Simulation summary

Formula; Symmetry; System; Functional; Remark; Result
ordered Hf0.5Zr0.5O2; P21; Y(Zr); r2SCAN with HSE06 band edges; -; PL band width W(300 K) for electron capture by the 0 state 0.62 eV
Zr5NiSb3(0001) surface; P63/mcm; terminated by a half layer of Zr2Ni over Zr3Sb3; r²SCAN; -; vacuum work function 3.31 eV
Sc2Fe3Al; P63/mmc; (0001) surface, ending in Al over Sc; r²SCAN; -; vacuum work function 3.89 eV
InSiS3; C2/m; F on S's site, site 4i at 0.31 0 0.11, in the growth that favours it most; r2SCAN+rVV10 with HSE06 band edges; -; E_form (EF at midgap) 0.37 eV
Cu2ZnGeSe2S2(100) surface; Fmm2; terminated by a half layer of Cu2S2 over ZnGeSe2; r²SCAN; -; direction-averaged surface stress (tensile positive) 0.2 N/m
ScInF4; C2/c; Va(F), site 8f at 0.11 0.1 0.94, in the growth that favours it most; r2SCAN with HSE06 band edges; further charges may be stable; "defect formation energy of the +1 charge state for EF at the valence band edge -0.03 eV; defect formation energy of the 0 charge state for EF at the valence band edge 1.99 eV; defect formation energy of the -1 charge state for EF at the valence band edge 4.49 eV"
Sr2Ti2O5; P4/mmm; (101) surface, ending in Sr over TiO; r²SCAN; -; vacuum work function 2.63 eV
Sc2Se3; Fddd; Dy(Sc), site 16g at 0.12 0.12 0.38, in the growth that favours it most; r2SCAN with HSE06 band edges; -; defect formation energy of the 0 charge state for EF at the valence band edge 0.16 eV